DFT results

- CaZr/a-Al2O3 interface: r2SCAN meta-GGA (remark: a learned potential made the glass) metal work function after separation from the dielectric 2.81 eV, unrelaxed W_sep 2.64 J m-2
- AlCo/a-HfO2 interface: r2SCAN meta-GGA (remark: a learned potential made the glass) metal work function after separation from the dielectric 4.18 eV, unrelaxed W_sep 2.38 J m-2
- PtRe/a-HfO2 interface: r2SCAN meta-GGA (remark: a learned potential made the glass) metal work function after separation from the dielectric 4.89 eV, unrelaxed W_sep 2.04 J m-2
- BaNi/a-Al2O3 interface: r2SCAN meta-GGA (remark: a learned potential made the glass) metal work function after separation from the dielectric 2.29 eV, unrelaxed W_sep 1.98 J m-2
- MnPt/a-Al2O3 interface: r2SCAN meta-GGA (remark: a learned potential made the glass) metal work function after separation from the dielectric 4.70 eV, unrelaxed W_sep 1.68 J m-2
- FeTc on amorphous Al2O3: r2SCAN meta-GGA (remark: a learned potential made the glass) metal work function after separation from the dielectric 4.29 eV, unrelaxed W_sep 1.99 J m-2
- AlSb/a-ZrO2 interface: r2SCAN meta-GGA (remark: a learned potential made the glass) metal work function after separation from the dielectric 4.22 eV, unrelaxed W_sep 1.53 J m-2
- AuCu/a-ZrO2 interface: r2SCAN meta-GGA (remark: a learned potential made the glass) metal work function after separation from the dielectric 4.57 eV, unrelaxed W_sep 0.920 J m-2
- CoTa/a-HfO2 interface: r2SCAN meta-GGA (remark: a learned potential made the glass) metal work function after separation from the dielectric 4.02 eV, unrelaxed W_sep 3.28 J m-2
- Ni3Fe/a-HfSiO4 interface: r2SCAN meta-GGA (remark: a learned potential made the glass) metal work function after separation from the dielectric 4.38 eV, unrelaxed W_sep 1.11 J m-2
- Mo3Ni/a-Al2O3 interface: r2SCAN meta-GGA (remark: a learned potential made the glass) metal work function after separation from the dielectric 4.14 eV, unrelaxed W_sep 2.04 J m-2
- MgMo/a-HfO2 interface: r2SCAN meta-GGA (remark: a learned potential made the glass) metal work function after separation from the dielectric 3.46 eV, unrelaxed W_sep 1.85 J m-2
- Mg/a-HfO2 interface: r2SCAN meta-GGA (remark: a learned potential made the glass) metal work function after separation from the dielectric 3.58 eV
- Ru3Tc/a-ZrO2 interface: r2SCAN meta-GGA (remark: a learned potential made the glass) metal work function after separation from the dielectric 4.50 eV, unrelaxed W_sep 2.28 J m-2
- Cu3Al/a-Al2O3 interface: r2SCAN meta-GGA (remark: a learned potential made the glass) metal work function after separation from the dielectric 4.31 eV, unrelaxed W_sep 1.23 J m-2
- Sb3Hf/a-ZrO2 interface: r2SCAN meta-GGA (remark: a learned potential made the glass) metal work function after separation from the dielectric 4.05 eV, unrelaxed W_sep 1.36 J m-2
- Sc3Mo/a-ZrO2 interface: r2SCAN meta-GGA (remark: a learned potential made the glass) metal work function after separation from the dielectric 3.17 eV, unrelaxed W_sep 4.47 J m-2
- PtSc/a-ZrO2 interface: r2SCAN meta-GGA (remark: a learned potential made the glass) metal work function after separation from the dielectric 3.21 eV, unrelaxed W_sep 3.24 J m-2
- RuSi on amorphous ZrO2: r2SCAN meta-GGA (remark: a learned potential made the glass) metal work function after separation from the dielectric 4.54 eV, unrelaxed W_sep 1.67 J m-2
- Hf3Bi/a-HfO2 interface: r2SCAN meta-GGA (remark: a learned potential made the glass) metal work function after separation from the dielectric 3.55 eV, unrelaxed W_sep 2.32 J m-2
- GaPt on amorphous Al2O3: r2SCAN meta-GGA (remark: a learned potential made the glass) metal work function after separation from the dielectric 4.49 eV, unrelaxed W_sep 1.11 J m-2
- Ta3Sb on amorphous ZrO2: r2SCAN meta-GGA (remark: a learned potential made the glass) metal work function after separation from the dielectric 4.19 eV, unrelaxed W_sep 1.16 J m-2
- TaTc/a-ZrO2 interface: r2SCAN meta-GGA (remark: a learned potential made the glass) metal work function after separation from the dielectric 4.19 eV, unrelaxed W_sep 3.28 J m-2
- Mo3Ir/a-HfO2 interface: r2SCAN meta-GGA (remark: a learned potential made the glass) metal work function after separation from the dielectric 4.12 eV, unrelaxed W_sep 2.73 J m-2
- Ca3Au/a-Al2O3 interface: r2SCAN meta-GGA (remark: a learned potential made the glass) metal work function after separation from the dielectric 2.76 eV
- Be/a-HfO2 interface: r2SCAN meta-GGA (remark: a learned potential made the glass) metal work function after separation from the dielectric 4.13 eV, unrelaxed W_sep 3.29 J m-2
- Au on amorphous ZrO2: r2SCAN meta-GGA (remark: a learned potential made the glass) metal work function after separation from the dielectric 5.14 eV, unrelaxed W_sep 0.396 J m-2
- Hf3Co/a-Al2O3 interface: r2SCAN meta-GGA (remark: a learned potential made the glass) metal work function after separation from the dielectric 3.48 eV, unrelaxed W_sep 3.20 J m-2
- MgSr/a-Al2O3 interface: r2SCAN meta-GGA (remark: a learned potential made the glass) metal work function after separation from the dielectric 2.63 eV
- Al3Zr/a-HfO2 interface: r2SCAN meta-GGA (remark: a learned potential made the glass) metal work function after separation from the dielectric 4.11 eV, unrelaxed W_sep 1.89 J m-2
- Tl3Ir/a-Al2O3 interface: r2SCAN meta-GGA (remark: a learned potential made the glass) metal work function after separation from the dielectric 3.44 eV, unrelaxed W_sep 0.317 J m-2
- Pt3Al on amorphous HfO2: r2SCAN meta-GGA (remark: a learned potential made the glass) metal work function after separation from the dielectric 4.90 eV, unrelaxed W_sep 2.02 J m-2